According to GGA-PBE, a neutral V vacancy (next to 2 C and 3 O) in Al3V3C4O4 in Pm (28-atom cell, from the pure elements) has a defect formation energy of 0.62 eV.